compound  symmetry  method  calculated density [g cm⁻³]  average distance from each atom to its closest neighbor [Å]  lattice parameter a [Å]  length of lattice vector b [Å]  c-axis length [Å]  conventional unit cell angle β [°]
monoclinic Al4InAs2Sb3  Cm  r²SCAN  4.401  2.545  14.20  4.291  10.50  119.5
monoclinic Pb3GeSe6  Pm  rev-vdW-DF2  7.051  2.681  7.666  4.210  9.227  112.5